Simulation summary

Calculations on Ni2CuSn (Fm-3m) (+1% uniaxial strain along [110]) with r²SCAN+SOC yield a density of electronic states g(E) within roughly 0.2 eV on either side of the Fermi level of 0.527 states/eV per atom, a mean carrier speed at the Fermi energy of 6.339 10⁵ m/s, a strain energy per atom of 0.258 meV/atom and a uniaxial stress σ (positive in tension) of 0.355 GPa.
With LDA, we obtain for monoclinic HfH2Te2 (C2/m) a density of electronic states g(E) within roughly 0.2 eV on either side of the Fermi level of 0.170 states/eV per atom.
With r2SCAN, we obtain for rhombohedral LaAg4Al3 (R-3m) a density of electronic states g(E) within roughly 0.2 eV on either side of the Fermi level of 0.363 states/eV per atom.
Calculations on NbSnPtS6 (R3) with r2SCAN yield a density of electronic states g(E) within roughly 0.2 eV on either side of the Fermi level of 0.414 states/eV per atom.
With r2SCAN, we obtain for tetragonal Mg2HfTiIr2Zn2 (P-4m2) a density of electronic states g(E) within roughly 0.2 eV on either side of the Fermi level of 0.608 states/eV per atom, a Voigt–Reuss–Hill shear modulus of 55.70 GPa, an E_VRH of 148.2 GPa, an elastic constant C11 of 238.7 GPa, an elastic constant C12 of 70.02 GPa and an elastic constant C13 of 126.7 GPa.
Calculations on tetragonal Sc5In4Sn (P4/mmm) (lattice fixed to that of Sc5In4Ga) with r2SCAN yield a density of electronic states g(E) within roughly 0.2 eV on either side of the Fermi level of 0.957 states/eV per atom.
With WC, we obtain for orthorhombic Rh2SiAs (Pmc21) a density of electronic states g(E) within roughly 0.2 eV on either side of the Fermi level of 0.190 states/eV per atom.
With HSE06, we obtain for cubic PuIn3 (Pm-3m) (remark: not the ground state) a density of electronic states g(E) within roughly 0.2 eV on either side of the Fermi level of 1.419 states/eV per atom, a spin polarisation of the electronic states near the Fermi level of 63.88 % and a largest single-site spin moment (m_max) of 5.233 μ_B.
Calculations on Co3NiAl2 (Cm) (-0.8% biaxial strain in the (100) plane) with HSEsol yield a density of electronic states g(E) within roughly 0.2 eV on either side of the Fermi level of 0.270 states/eV per atom, a spin polarisation of the electronic states near the Fermi level of -15.36 % and a largest single-site spin moment (m_max) of 1.788 μ_B.
Calculations on rhombohedral RuAlO3 (R-3) with r²SCAN-L yield a density of electronic states g(E) within roughly 0.2 eV on either side of the Fermi level of 0.342 states/eV per atom, a spin polarisation of the electronic states near the Fermi level of -99.68 % and a largest single-site spin moment (m_max) of 0.871 μ_B.
With OFR2, we obtain for orthorhombic Pb2MgZnS4 (Pmmm) (lattice fixed to that of Pb2MgZnSe4) a density of electronic states g(E) within roughly 0.2 eV on either side of the Fermi level of 0.133 states/eV per atom.
Calculations on tetragonal CuAlOSe (P4/nmm) with LDA yield a density of electronic states g(E) within roughly 0.2 eV on either side of the Fermi level of 0.253 states/eV per atom.
With vdW-DF-cx, we obtain for FeZnPb2O6 (R3) a density of electronic states g(E) within roughly 0.2 eV on either side of the Fermi level of 0.274 states/eV per atom, a spin polarisation of the electronic states near the Fermi level of -20.81 % and a largest single-site spin moment (m_max) of 3.663 μ_B.
With r²SCAN+rVV10, we obtain for monoclinic SiMnSe4 (C2/m) (lattice fixed to that of TiMnSe4) a density of electronic states g(E) within roughly 0.2 eV on either side of the Fermi level of 0.118 states/eV per atom, a spin polarisation of the electronic states near the Fermi level of 25.31 %, a Voigt–Reuss–Hill shear modulus of 21.80 GPa, an E_VRH of 53.99 GPa, a largest single-site spin moment (m_max) of 3.280 μ_B and a νH of 0.238.
With revTPSS, we obtain for rhombohedral Rb2Au6SnGe (R3m) a density of electronic states g(E) within roughly 0.2 eV on either side of the Fermi level of 0.163 states/eV per atom.
Calculations on Ru2Ni4CoCu (C222) with HSE06 yield a density of electronic states g(E) within roughly 0.2 eV on either side of the Fermi level of 0.539 states/eV per atom.
Calculations on CrPt2Sn (Fm-3m) with PBEsol (remark: not the ground state) yield a density of electronic states g(E) within roughly 0.2 eV on either side of the Fermi level of 0.629 states/eV per atom, a mean carrier speed at the Fermi energy of 5.023 10⁵ m/s, a spin polarisation of the electronic states near the Fermi level of 28.50 %, an elastic constant C11 of 170.1 GPa, an elastic constant C12 of 191.0 GPa and an elastic constant C44 of 84.29 GPa.
Calculations on rhombohedral CoIrGeSi3 (R3m) with rVV10 yield a density of electronic states g(E) within roughly 0.2 eV on either side of the Fermi level of 0.341 states/eV per atom.
With optB86b-vdW, we obtain for RhCu (Pm-3m) a density of electronic states g(E) within roughly 0.2 eV on either side of the Fermi level of 1.405 states/eV per atom, a mean carrier speed at the Fermi energy of 3.098 10⁵ m/s, a spin polarisation of the electronic states near the Fermi level of -24.28 % and a largest single-site spin moment (m_max) of 0.708 μ_B.
Calculations on tetragonal RuNi4Al5 (P4/mmm) (+1.5% [001] uniaxial strain) with PBEsol yield a density of electronic states g(E) within roughly 0.2 eV on either side of the Fermi level of 0.423 states/eV per atom, a strain energy per atom of 1.286 meV/atom and a uniaxial stress σ (positive in tension) of 2.238 GPa.
With optB88-vdW, we obtain for monoclinic La4RuAg2 (C2/m) (pressure: 6 GPa) a density of electronic states g(E) within roughly 0.2 eV on either side of the Fermi level of 0.792 states/eV per atom.
With HSE06, we obtain for Au3Cd4 (I4/mmm) (on the lattice of Au3Ag4) a density of electronic states g(E) within roughly 0.2 eV on either side of the Fermi level of 0.200 states/eV per atom.
Calculations on cubic Be2Si (Fm-3m) with PBEsol yield a density of electronic states g(E) within roughly 0.2 eV on either side of the Fermi level of 0.141 states/eV per atom.
Calculations on Y3NiZn2Al3 (P-62m) with vdW-DF2 yield a density of electronic states g(E) within roughly 0.2 eV on either side of the Fermi level of 0.713 states/eV per atom.